When Ti12InSn3 (Pmmm) is calculated with r2SCAN, the volume per atom is 18 Å³ per atom.